Calculated properties

We ran r2SCAN on Li2O [Fm-3m] (-1.5% biaxial strain in the (110) plane) and found that its E(ε) − E(0) is 2.537 meV per atom and its average in-plane stress (tensile positive) is -3.486 GPa.